Calculated properties

WCo7 (space group P-6m2), dilute-limit Al incorporation
functional: r2SCAN
remark: it replaces W; with a chemical potential of 0.0 eV for the replaced atom
enthalpy of dissolution of the solute from its elemental form: -1.45 eV

Mn2GeS4 (space group Pnma), (010) surface, ending in half a plane of Mn over S, from the bulk band edges
functional: HSE06
valence band maximum below the vacuum level: 5.64 eV

Ba3CaRu2O9 (space group P-3m1), (01-11) surface, top layer CaRu2O6, then O, from the bulk band edges
functional: r2SCAN
valence band maximum below the vacuum level: 5.14 eV

Mg2InGa2 (space group P4/mbm), (210) surface, ending in In over Ga and, on the other side, ending in Ga over Ga and Mg
functional: r2SCAN
average surface energy of the two slab faces: 0.61 J m⁻²
mean direction-averaged surface stress (tensile positive): 0.9 N/m